Computed values

Task: estimate the r2SCAN meta-GGA result for indium impurity at the (101̄2)[12̄10] symmetric tilt boundary in hexagonal close-packed ruthenium (segregation site: most compressed Ru, boundary area per solute atom = 0.69 nm²) (remark: this method missed its lab check).
Answer: segregation energy from a substitutional site in bulk Ru (negative if bound) -0.01 eV

Q: What does CCSD(T)//ωB97X-D3(BJ) give for dissociative ionization of gaseous AuBr by electron impact to form Au⁺ + Br + 2 e⁻ (remark: not checked against measurements)?
A: The thermochemical threshold energy at 0 K is 11.73 eV.

Q: What does r2SCAN-D4/SMD//B3LYP-D4 with no outer waters give for the aqueous conversion of [ZnCl2(OH)(H2O)]⁻ (tetrahedral, singlet) to [ZnCl2(OH)]⁻ (trigonal planar, singlet) (mass-balanced with liquid-phase water) (remark: not checked against measurements)?
A: The standard Gibbs energy change at 25 °C is 16.8 kJ/mol.

Q: What does r2SCAN meta-GGA give for N on O's site in monoclinic HfO2 (P21/c) (charge -1, on the O site with 4 Hf at 2.14 to 2.25 Å) (remark: such values missed their lab check)?
A: The initial-state O 1s binding-energy shift from the perfect crystal (mean over 2 atoms 3.6 Å from the defect's centre) is -0.22 eV, the initial-state O 1s binding-energy shift from the perfect crystal (one atom 4.0 Å from the defect's centre) is -0.30 eV and the initial-state O 1s binding-energy shift from the perfect crystal (one atom 4.3 Å from the defect's centre) is -0.34 eV.

Q: What does ωB97M-V//ωB97X-D3(BJ) give for gaseous Ru(C6H6)2 (name: bis(benzene)ruthenium)?
A: The ground-state spin multiplicity is 1.

Q: What does r2SCAN with semicore states give for an O atom (bonded to 1 In, 1 Ga and 1 Zn at 1.85 to 2.13 Å) in low-density a-InGaZnO₄ model with ρ = 5.53 g·cm⁻³ (pristine structure from quench run 1) (remark: such values missed their lab check; a learned potential made the glass)?
A: The quadrupole coupling C_Q of ¹⁷O is 4.61 MHz.

Q: What does a collision-limit estimate on ωB97M-V//PBE0-D3(BJ) give for the gas-phase reaction YCl2Br → YCl2 + Br (remark: not checked against measurements)?
A: The log10 of an upper bound on the high-pressure rate constant in s⁻¹ (200 °C) is -32.9, the log10 of an upper bound on the high-pressure rate constant in s⁻¹ (300 °C) is -24.3 and the log10 of an upper bound on the high-pressure rate constant in s⁻¹ (400 °C) is -18.2.

Q: What does r2SCAN+rVV10 give for the reaction OH* + MeSO3H → O3SMe* + H2O (surface group's replacement) on hydroxylated MgO (111) surface carrying 13.1 bridging OH per square nanometre (slab model with a 0.91 nm² lateral cell) (remark: not checked against measurements)?
A: The reaction energy (from the separated reactants to the separated products) is -1.16 eV, the reaction energy (from the separated reactants to the adsorbed products, before desorption) is -1.73 eV and the desorption energy of the gaseous product is 0.57 eV.

Task: estimate the RPBE ΔSCF on r2SCAN+rVV10 geometries result for a surface Cu atom (bonded to 9 Cu, and to Br of the adsorbate; level with the adsorbate-free surface's top heavy atom; one of 3 alike) beside adsorbed atomic Br on bare Cu(111) (coverage 1.14 per nm²).
Answer: core-level Cu 2p3/2 binding energy (from the Fermi level, calibrated to one measured line) 932.61 eV and core-level Cu 2p3/2 binding-energy shift (relative to the substrate's own line) -0.20 eV

Q: What does RPBE on r2SCAN geometries give for Mn on N's site in HfN (Fm-3m) (remark: not checked against measurements)?
A: The solution energy (against bulk Mn and N2) is 6.56 eV.

Task: estimate the r2SCAN meta-GGA result for N at the Σ75 (3 4̄ 0)/(2 1̄1 10) 52.2° asymmetric GB in CsCl-type NiAl (lowest-energy structure located, 3.25 solutes per nm²) (remark: may depend on the cell's size).
Answer: shortest N-Al distance 1.86 Å and mean Voronoi volume of the N solute atoms 10.2 Å³

Task: estimate the r2SCAN+rVV10 result for the reaction HCl(g) → Cl(surface) + 1/2 H2(g) on RuAl(110) + 1.0 Cl/nm² (adsorbed on the bare surface) (periodic surface cell, 1.00 nm² in area) (remark: this method missed its lab check; r2SCAN+rVV10's magnetism here may be an artefact).
Answer: mean reaction energy (from zero up to this coverage) -1.52 eV

Q: What does RPBE//r2SCAN+rVV10 give for the reaction PH3(g) → PH2* + H* (dissociative adsorption) at neighbouring atoms of two dimers in one row (bare Si and bare Si) on unpassivated, adsorbate-free Si(001) surface, 2×1 (slab model with a 2.36 nm² lateral cell) (remark: not checked against measurements)?
A: The adsorption energy before reaction (negative if bound) is -0.71 eV.

Task: estimate the r2SCAN+rVV10 result for SO₂ on the bare (001) surface of TiSi₂ in the C54 structure (molecularly adsorbed at 0.64 per nm²) (remark: the thin slab distorts; the surface is metastable, as it has a lower form; at best metastable, as a reacted form is lower in r2SCAN+rVV10).
Answer: shortest bond from adsorbate S to surface Si 2.33 Å, shortest bond from adsorbate O to surface Ti 2.03 Å, shortest bond from adsorbate O to surface Si 1.88 Å and largest change in S-O bond length on adsorption 0.210 Å

Task: estimate the ωB97M-V//ωB97X-D3(BJ) result for the reactant complex of the gas-phase abstraction Cu(iPr-amd) + OH → Cu(CH3CH(CH3)NC(CH3)NC(CH3)CH3) + H2O (doublet; iPr-amd: N,N'-diisopropylacetamidinate) (remark: not checked against measurements).
Answer: enthalpy at 298 K relative to the separated reactants -281.2 kJ/mol

Q: What does r2SCAN+rVV10 give for isolated vanadium atom on a free-standing hexagonal BN monolayer with a single nitrogen vacancy (adsorbed from above)?
A: The Bader charge of V is 0.60 e, the Hirshfeld moment of V is 3.17 μB, the net spin moment is 4 μB and the shortest V-B distance is 2.10 Å.

Q: What does ωB97M-V//ωB97X-D3(BJ) give for the GaCl₂ + H₂O⁺ product channel in the gas-phase dissociation of GaCl₂(OH₂)⁺ (remark: not checked against measurements)?
A: The dissociation energy at 0 K is 6.10 eV.

Task: estimate the r2SCAN+rVV10 result for a free-standing (101) film of 8 cation layers cut from polar orthorhombic (Pca21) Hf0.5Zr0.5O2 (polar axis c, Hf and Zr in alternate planes, at +1.5% biaxial strain, bare) (remark: the same calculation in HSE06 missed its lab check; it may have no barrier to the lower form; only metastable; the k-mesh can miss a band edge).
Answer: ionisation energy (from the bulk band edge, polarization's positive face) 5.70 eV and ionisation energy (from the bulk band edge, polarization's negative face) 7.34 eV

Q: What does r2SCAN+rVV10 give for a free-standing (100) film of 9 cation layers cut from rock salt (Fm-3m) AlN (bare) (remark: not checked against measurements)?
A: The mean bond length in cation layer 1 (counted from the surface, mean of both faces) is 2.011 Å, the mean bond length in cation layer 2 (counted from the surface, mean of both faces) is 2.022 Å, the mean bond length in cation layer 3 (counted from the surface, mean of both faces) is 2.015 Å, the mean bond length in cation layer 4 (counted from the surface, mean of both faces) is 2.016 Å and the mean bond length in cation layer 5 (counted from the surface, mean of both faces) is 2.015 Å.

Q: What does r2SCAN meta-GGA give for an O atom (bonded to 3 In at 2.09 to 2.16 Å) in amorphous In-Ga-Zn-O (In:Ga:Zn = 2:3:1) (pristine structure from quench run 1) (remark: such values missed their lab check; a learned potential made the glass)?
A: The quadrupole coupling C_Q of ¹⁷O is 3.75 MHz and the field-gradient asymmetry η is 0.38.

Task: estimate the HSE06 + a hydrogenic model with r2SCAN's band mass result for interstitial K in diamond-cubic Ge (Fd-3m) (remark: an unsure finite-size correction; a lower state may be missing; spin-orbit coupling matters here, and is left out; too shallow, from the light mass at Γ; this method missed its lab check).
Answer: transition level above valence band (+1/0) 0.76 eV and transition level below conduction band (+1/0) 0.00 eV

Task: estimate the ωB97X-D3(BJ) result for the reactant-side complex on the gas-phase pathway from HfCl₄ + cyclo[OSiH₂OSiH₂OSiH₂OSiH₂] to Hf(OSiH₂OSiH₂OSiH₂OSiH₂Cl)Cl₃ (singlet; second reactant: a molecular model of a siloxane ring of four Si; surface modeled: silica).
Answer: Hf-Cl distance (bond that the reaction breaks) 2.34 Å, Hf-Cl Mayer bond order (bond that the reaction breaks) 1.08, Si-O distance (bond that the reaction breaks) 1.70 Å, Si-O Mayer bond order (bond that the reaction breaks) 0.89, Hf-O distance (bond that the reaction forms) 2.32 Å and Hf-O Mayer bond order (bond that the reaction forms) 0.29

Q: What does rev-vdW-DF2//r2SCAN+rVV10 give for the reaction Al(NMe2)3* → Al(NMe2)3(g) at the added Al atom (originally bonded to 5 F) on α-AlF₃(011̄2) + 1 AlF₃ (periodic surface cell, 1.92 nm² in area) (remark: not checked against measurements)?
A: The desorption energy of the etch product is 3.52 eV.

Q: What does r2SCAN+rVV10 give for a surface N atom (bonded to 3 Si; 3.2 Å below the surface's top heavy atom) of amorphous Si₃N₄ surface with 4.3 NH₂ and 4.3 NH groups per nm² (remark: one small patch, and a learned potential made the glass; the surface is metastable, as it has a lower form)?
A: The shortest bond length N-Si is 1.71 Å and the longest bond length N-Si is 1.73 Å.